Computed values

amorphous Si–Al–B–O (18.2 at.% Si, 11.3 at.% Al, 6.9 at.% B and 63.6 at.% O) by r2SCAN (remark: a learned potential made the glass) -> ε(0) 4.69
amorphous Hf–Si–Zr–O (17 at.% Hf, 13.3 at.% Si, 3 at.% Zr and 66.7 at.% O) by r2SCAN+rVV10 (remark: a learned potential made the glass) -> dens. 6.231 g/cm³, Young's modulus 111 GPa, mean cation coordination number 5.30, mean bond length ⟨d⟩ 1.966 Å, ΔE_form -3.38 eV atom⁻¹